Calculated properties

| crystal | system | theory | remark | result |
|---|---|---|---|---|
| Ir thermal ALD on Ir(111) with Ir(Me-amd)(CO)₂ precursor and O₂ co-reactant | doses: 10 Pa for 2 s then 100 Pa for 10 s, with 5 s purges, Me-amd: N,N'-dimethylacetamidinate | a mean-field microkinetic model on r2SCAN+rVV10//rev-vdW-DF2 (worse than guessing on published processes) | this model missed its lab check; the model has no sink for the precursor's carbon, so any that stays limits growth; self-limited growth | net Ir growth per cycle (300 °C) 11 atoms/nm² |
| thermal ALD recipe for IrSi (pulse order: IrF₆, SiH₄) on IrSi(011) with Si surface termination (b < a < c cell) | doses: 10 Pa for 2 s then 100 Pa for 10 s, with 5 s purges | a mean-field microkinetic model on rev-vdW-DF2 (worse than guessing on published processes) | this model missed its lab check; saturation is unsure, as dense layers rebuild the surface; by-products leave only because the model's crowding weakens their binding; self-limited growth, off the film's composition; the amount may depend on the film's assumed reach | net Ir growth per cycle (100 °C) 3.0 atoms/nm²; net Si growth per cycle (100 °C) 5.0 atoms/nm²; net Ir growth per cycle (200 °C) 5.2 atoms/nm²; net Si growth per cycle (200 °C) 8.6 atoms/nm²; net Ir growth per cycle (300 °C) 15 atoms/nm²; net Si growth per cycle (300 °C) 26 atoms/nm² |